An ordered monolayer of the silanetriol C18H40O3Si (O-H* + R-Si(OH)3 → O-Si(OH)2R* + H2O, R = octadecyl) on hydroxylated monoclinic ZrO2(-111), with 4.5 bridging OH per nm² (4.51 molecules per nm², 2 per cell) was studied in optB88-vdW on rev-vdW-DF2 geometries (remark: this kind of calculation missed its lab check; such changes were mostly too negative; the silanes aren't cross-linked; includes a rearrangement of the surface), where its coating-induced vacuum level shift without band bending equals 0.74 eV.

An In atom (neighbours O at 2.08, 2.08, 2.09 and 2.41 Å; H at 1.71 Å; nearest metal Zn at 2.84 Å; 1.71 Å from the defect) at an O vacancy with one H 3.3 Å away (charge -1; as H on metal; the missing O was bonded to 2 In and 2 Zn; the metals nearest to the vacant site are In at 1.6 Å, Zn at 1.8 Å, Zn at 2.0 Å, Zn at 2.3 Å and Zn at 3.6 Å) in a-InGaZnO (In:Ga:Zn = 5:1:6) was studied in r²SCAN (remark: such values missed their lab check, which had only other elements; a learned potential made the glass; it may ionize in a larger cell; metals trap two of the electrons, and in HSE06 such forms are almost never as stable as charge +1; the sign means little, as η is near 1), where its nuclear quadrupole interaction constant C_Q(¹¹⁵In) equals -244 MHz and its EFG asymmetry parameter η equals 0.94.